Simulation summary

PtNiFe4Co6 [Fmm2]; GGA-PBEsol; electronic density of states near the Fermi level (within about 0.4 eV): 1.162 states/eV per atom; DOS spin polarization near EF: -41.55 %; largest on-site spin moment: 2.568 Bohr magnetons; ΔE_mix vs. Pmm2 Co3Fe2Ni and Pmm2 Co3Fe2Pt: -3.832 meV/atom